{"formula": "freestanding (010)-oriented Hf0.5Zr0.5O2 thin film 6 cation layers thick, cut from the ferroelectric orthorhombic Pca2_1 phase", "case": "polar axis c, Hf and Zr in alternate planes, 2×1 cell, bare, doped with 2 Y for Hf and 1 O vacancy per 53 Å² cell, dopants in the outermost cation layer", "xc": "LDA on r2SCAN+rVV10 geometries", "remark": "the same calculation in r2SCAN+rVV10 missed its lab check; includes a rearrangement of a face with the dopants in the middle", "segregation energy from the film's middle (negative if favorable) [eV per Y]": -0.072}
{"formula": "freestanding (100)-oriented ZrO2 thin film 6 cation layers thick, cut from the ferroelectric orthorhombic Pca2_1 phase", "case": "polar axis along c, 1×2 cell, no passivation, 1 Zr replaced by Y with 1 interstitial H per 51 Å² cell, dopants in the first cation layer", "xc": "r2SCAN on r2SCAN+rVV10 geometries", "remark": "the same calculation in r2SCAN+rVV10 missed its lab check; the doped film is only metastable; the doped film is only metastable with the dopants in the middle", "segregation energy from the film's middle (negative if favorable) [eV per Y]": -1.520}